Formula; Case; Method; Remark; lg(r_net / s⁻¹) per site, competing pathways excluded, T = 150 °C; lg(r_net / s⁻¹) per site, competing pathways excluded, T = 250 °C; lg(r_net / s⁻¹) per site, competing pathways excluded, T = 350 °C
amorphous HfO2 film surface with an areal OH density of 6.7/nm²; "reaction O-H* + HfCp(OMe)3 → O-Hf(OMe)3* + CpH (HfCp(OMe)3 = (cyclopentadienyl)trimethoxohafnium) at a full inhibitor layer of (dimethylamino)trimethylsilane (bound by SiMe3(NMe2) + H* → SiC3H9* + C2H7N; 2.5 per nm²), 1.19 nm² cell, gas at 10 Pa"; transition-state theory on optB88-vdW//r²SCAN+rVV10; "not checked against measurements; one patch of a glass that a learned potential made; with estimated vibrations"; -19.6; -17.3; -15.6